{"formula": "(10-10) face of GaN with one F adsorbed on each topmost Ga site and one H on each topmost N site", "case": "etch step *GaF + HCl(g) → *GaF-Cl + H (on 1 N) (HCl splitting its H-Cl bond), 0.99 nm² surface cell", "xc": "r2SCAN+rVV10", "Ga-Cl distance at the transition state (a bond that the reaction forms) [Å]": 2.67, "chlorine–hydrogen separation in the transition state for the bond that breaks [angstrom]": 1.62, "lower limit for the imaginary reaction-coordinate frequency of the activated complex [1/cm]": 1012}